We ran rVV10 on a sheet of GaAlS$_{3}$ (Cmc2$_{1}$) (layer count 2) and found that its mean electron effective mass is 0.37 electron masses. We ran DFT-PBEsol on KNaTl2Cl8 (I-4) and found that its mean electron effective mass is 0.52 electron masses. We ran DFT-HSE06 on NaLa$_{2}$TlSe$_{2}$S$_{2}$ (P2/m) and found that its mean electron effective mass is 0.70 electron masses. We ran DFT-r2SCAN on CuInSnTe$_{2}$Se$_{2}$ (P1) and found that its mean electron effective mass is 0.10 electron masses. When CdZnTe$_{2}$ (Cm) is calculated with PBEsol+D3(BJ), the mean electron effective mass is 0.08 electron masses. When a sheet of LiCN$_{4}$H$_{2}$O (P$\bar{1}$) (1-layer slab) is calculated with r2SCAN+D3(BJ) (remark: doubtful), the mean electron effective mass is 5.04 electron masses. We ran HSE06+D3(BJ) on a sheet of SrThBr6 (Pmma) (1 layer) and found that its mean electron effective mass is 1.42 electron masses. When MgCdZnS3 (Imm2) is calculated with LDA+U, the mean electron effective mass is 0.18 electron masses. When CdHgZn2Te4 (Cm) is calculated with DFT-PBEsol, the mean electron effective mass is 0.04 electron masses. We ran LAK on BaHfAs$_{2}$O$_{8}$ (C2/m) and found that its mean electron effective mass is 0.46 electron masses. We ran DFT-r2SCAN on Cd$_{4}$OSe$_{2}$S (Pc) and found that its mean electron effective mass is 0.10 electron masses. When In$_{5}$P$_{4}$As (I$\bar{4}$) is calculated with DFT-PBEsol, the mean electron effective mass is 0.03 electron masses.